Q: What does r²SCAN give for Cs2SiP2 in Ibam?
A: The compression modulus is 20 GPa.